Computed values

Compound, System, Functional, Remark, Transition level above valence band of monoclinic ZrO2 (0/-1) [eV], Transition level below conduction band of monoclinic ZrO2 (0/-1) [eV], Transition level above valence band of amorphous SiO2 (0/-1) [eV], Transition level below conduction band of amorphous SiO2 (0/-1) [eV]
hydrogen interstitial near the interface between monoclinic ZrO2(001) and amorphous SiO2, "1.5 Å deep in the amorphous SiO2 measured from interface #1, number of bonds: 1 to O for charge +1 e, 1 to Si for charge -1 e", DFT-HSE06, "one site in one model; a metastable level; includes a wider rearrangement of the stack; the H stays a proton, with its electrons on the stack's own atoms; this method missed its lab check", 3.31, 1.90, 3.85, 3.62